diffusion of the pair of substitutional B and a vacancy on Si sites along the (114)[1-10] symmetric tilt grain boundary in C11b MoSi2 | RPBE (remark: not checked against measurements) | energy of the defect at the boundary minus that of the same defect in bulk MoSi2: -3.17 eV
diffusion of the pair of substitutional P and a vacancy on Si sites along the coincidence interface of tetragonal MoSi2(110) with Si-terminated 3C-SiC(111), matched at 4:9 surface cells, rotated by 0.1°, SiC strained by -2% and -2.3% | RPBE (remark: the same calculation in r2SCAN missed its lab check; an idealized interface) | energy of the defect at the boundary minus that of the same defect in bulk MoSi2: -0.81 eV
diffusion of the interstitial O along the coincidence interface of tetragonal MoSi2(110) with β-Si3N4(0001), matched at 3:1 surface cells, rotated by 29.9°, Si3N4 strained by 3.1% and 2.8% | RPBE (remark: the same calculation in r2SCAN missed its lab check; an idealized interface; some host atoms leave their sites in the lowest form) | energy of the defect at the boundary minus that of the same defect in bulk MoSi2: -3.55 eV